DFT results

r²SCAN gives Ir<sub>2</sub>RuW (Ama2) (remark: doubtful) a density of states within about 0.2 eV of the Fermi level of 0.375 states/eV per atom.
r²SCAN gives Ga<sub>2</sub>In<sub>2</sub>N<sub>3</sub>Sb (R3m) a density of states within about 0.2 eV of the Fermi level of 0.112 states/eV per atom.